tetragonal I1 Mg1 S2 Sc1 (I-4m2), at the lattice parameters of MgScSe2I by LAK -> calculated band gap E_g 2.5 eV